Computed values

Formula & Space group & Theory & Result \\
\hline
ScKH$_{2}$As$_{2}$O$_{8}$ & No. 15 & r2SCAN meta-GGA & mean K on-site force constant 35 N/m; mean Sc on-site force constant 261 N/m; mean H on-site force constant 230 N/m; mean As on-site force constant 814 N/m; mean O on-site force constant 306 N/m \\
RuAg$_{2}$SrF$_{8}$ & No. 10 & r2SCAN meta-GGA & mean Ag on-site force constant 61 N/m; mean Sr on-site force constant 99 N/m; mean Ru on-site force constant 660 N/m; mean F on-site force constant 113 N/m \\
ZrCa$_{2}$S$_{4}$ & No. 55 & r2SCAN meta-GGA & mean Ca on-site force constant 82 N/m; mean Zr on-site force constant 150 N/m; mean S on-site force constant 108 N/m \\
Mg$_{7}$Si$_{8}$O$_{24}$ & No. 12 & r2SCAN meta-GGA & mean Mg on-site force constant 180 N/m; mean Si on-site force constant 767 N/m; mean O on-site force constant 344 N/m \\
β-strontium orthosilicate & - & r2SCAN meta-GGA & mean Sr on-site force constant 119 N/m; mean Si on-site force constant 749 N/m; mean O on-site force constant 251 N/m \\
ScCuBaSe$_{3}$ & No. 63 & r2SCAN meta-GGA & mean Ba on-site force constant 63 N/m; mean Cu on-site force constant 64 N/m; mean Sc on-site force constant 92 N/m; mean Se on-site force constant 101 N/m \\
SnSr$_{3}$Se$_{4}$ & No. 25 & r2SCAN+rVV10 & mean Sr on-site force constant 78 N/m; mean Sn on-site force constant 52 N/m; mean Se on-site force constant 70 N/m \\
ZnLaSbS & No. 166 & r2SCAN+rVV10 & mean La on-site force constant 119 N/m; mean Zn on-site force constant 53 N/m; mean Sb on-site force constant 93 N/m; mean S on-site force constant 110 N/m \\
CrSi2-type niobium digermanide & - & r2SCAN meta-GGA & mean Nb on-site force constant 203 N/m; mean Ge on-site force constant 139 N/m \\
Tl$_{2}$Te$_{3}$ (dithallium tritelluride) & No. 15 & r2SCAN+rVV10 & mean Tl on-site force constant 20 N/m; mean Te on-site force constant 59 N/m \\
SnMnSr & No. 129 & r2SCAN meta-GGA & mean Sr on-site force constant 60 N/m; mean Mn on-site force constant 72 N/m; mean Sn on-site force constant 92 N/m \\
Ca$_{3}$Ga$_{3}$NbSi$_{2}$O$_{14}$ (CNGS) & No. 150 & r2SCAN meta-GGA & mean Ca on-site force constant 106 N/m; mean Ga on-site force constant 365 N/m; mean Nb on-site force constant 489 N/m; mean Si on-site force constant 740 N/m; mean O on-site force constant 273 N/m \\
ZrTeSeS & No. 11 & r2SCAN+rVV10 & mean Zr on-site force constant 171 N/m; mean Te on-site force constant 99 N/m; mean Se on-site force constant 120 N/m; mean S on-site force constant 123 N/m \\
Zn$_{4}$Ag$_{3}$F$_{12}$ & No. 204 & r2SCAN meta-GGA & mean Ag on-site force constant 95 N/m; mean Zn on-site force constant 158 N/m; mean F on-site force constant 85 N/m \\
Sn2Se3 & Cc & r2SCAN+rVV10 & mean Sn on-site force constant 130 N/m; mean Se on-site force constant 93 N/m \\
SnIn$_{2}$Se & No. 122 & r2SCAN+rVV10 & mean In on-site force constant 101 N/m; mean Sn on-site force constant 136 N/m; mean Se on-site force constant 86 N/m \\
Ruddlesden-Popper cesium tetrachlorocadmate & - & r2SCAN+rVV10 & mean Cs on-site force constant 27 N/m; mean Cd on-site force constant 97 N/m; mean Cl on-site force constant 47 N/m \\
BaNb$_{2}$O$_{6}$ (barium metaniobate) & No. 12 & r2SCAN meta-GGA & mean Ba on-site force constant 95 N/m; mean Nb on-site force constant 554 N/m; mean O on-site force constant 219 N/m \\
InAgGeTe$_{4}$ & No. 82 & r2SCAN+rVV10 & mean Ag on-site force constant 48 N/m; mean In on-site force constant 110 N/m; mean Ge on-site force constant 161 N/m; mean Te on-site force constant 101 N/m \\
BaZnS$_{2}$O$_{8}$ & No. 147 & r2SCAN meta-GGA & mean Ba on-site force constant 82 N/m; mean Zn on-site force constant 134 N/m; mean S on-site force constant 1237 N/m; mean O on-site force constant 360 N/m \\
Cr$_{4}$GaNiSe$_{8}$ & No. 216 & r2SCAN meta-GGA & mean Ni on-site force constant 101 N/m; mean Ga on-site force constant 135 N/m; mean Cr on-site force constant 163 N/m; mean Se on-site force constant 141 N/m \\
TmCuSi & P63/mmc & r2SCAN meta-GGA & mean Tm on-site force constant 105 N/m; mean Cu on-site force constant 107 N/m; mean Si on-site force constant 143 N/m \\
full-Heusler InMnCu$_{2}$ & - & r2SCAN meta-GGA & mean Cu on-site force constant 74 N/m; mean Mn on-site force constant 92 N/m; mean In on-site force constant 133 N/m \\
Sn$_{4}$RbS$_{8}$ & No. 12 & r2SCAN+rVV10 & mean Rb on-site force constant 23 N/m; mean Sn on-site force constant 158 N/m; mean S on-site force constant 102 N/m \\
Cu$_{2}$Si$_{2}$AsP$_{3}$ & No. 5 & r2SCAN meta-GGA & mean Cu on-site force constant 121 N/m; mean Si on-site force constant 202 N/m; mean As on-site force constant 163 N/m; mean P on-site force constant 186 N/m \\
HgLi$_{2}$GeSe$_{4}$ & No. 121 & r2SCAN+rVV10 & mean Li on-site force constant 51 N/m; mean Hg on-site force constant 63 N/m; mean Ge on-site force constant 216 N/m; mean Se on-site force constant 117 N/m \\
spinel zinc manganite & - & r2SCAN+U & mean Zn on-site force constant 157 N/m; mean Mn on-site force constant 330 N/m; mean O on-site force constant 212 N/m \\
Cu3AsSe2S2 & Fmm2 & r2SCAN meta-GGA & mean Cu on-site force constant 71 N/m; mean As on-site force constant 167 N/m; mean Se on-site force constant 122 N/m; mean S on-site force constant 125 N/m \\
AlSbO$_{3}$ & No. 148 & r2SCAN+rVV10 & mean Al on-site force constant 334 N/m; mean Sb on-site force constant 360 N/m; mean O on-site force constant 261 N/m \\
MoCs$_{2}$Se$_{4}$ & No. 62 & r2SCAN+rVV10 & mean Cs on-site force constant 28 N/m; mean Mo on-site force constant 436 N/m; mean Se on-site force constant 118 N/m \\
Al$_{2}$YSi$_{2}$ & No. 164 & r2SCAN meta-GGA & mean Y on-site force constant 100 N/m; mean Al on-site force constant 116 N/m; mean Si on-site force constant 155 N/m \\
T′-praseodymium cuprate & No. 139 & r2SCAN meta-GGA & mean Pr on-site force constant 223 N/m; mean Cu on-site force constant 172 N/m; mean O on-site force constant 145 N/m \\